At the PBEsol+SOC level, NaPbIrH₆ (space group P3m1, No. 156) shows a mean electron effective mass of 0.76 electron masses.

At the r2SCAN level, In₂TiO₅ (space group Cmcm, No. 63) shows a mean electron effective mass of 0.61 electron masses.

At the r2SCAN level, Pb4SSe2Te (space group Cmmm) (remark: doubtful) shows a mean electron effective mass of 0.15 electron masses.

At the r2SCAN level, CsVOBr₃Cl (space group P1, No. 1) (remark: doubtful) shows a mean electron effective mass of 4.02 electron masses.